Computed values

r2SCAN+rVV10 run on bare Cu(111) surface, reaction [C8H18O3P]* + HfCl4 → Cl* + [C8H18O3P]HfCl3* at a full inhibitor layer of octylphosphonic acid (bound by OctPO3H2 → PC8H18O3* + ½ H2; 5.4 per nm²), surface cell area 1.48 nm² (remark: not checked against measurements) finished: reaction energy (from the separated reactants to the adsorbed products) = 0.88 eV